MgI2 (P3m1), sheet, 2 layers by GAM => E_vac − E_CBM 2.68 eV
Cd₄S₃Se₂Zn (010) (No. 8), film thickness 6.2 Å by vdW-DF-cx => E_vac − E_CBM 3.89 eV
BPSe4 (I-4), (100) surface, 8.4 Å film by WC => E_vac − E_CBM 5.03 eV
Cd₂CsP₂Rb (11-20) (No. 164), film thickness 4.4 Å by HISS => E_vac − E_CBM 0.91 eV